Calculated properties

At the PET-OMat-S (machine-learned potential) level, rhombohedral SrNiCuAl (R3m, #160) shows a G_VRH of 27.22 GPa, a Young's modulus E in the Hill approximation of 70.83 GPa, an elastic stiffness c11 of 131.7 GPa, an elastic stiffness c12 of 54.45 GPa, an elastic stiffness c13 of 23.67 GPa and an elastic stiffness c33 of 87.88 GPa.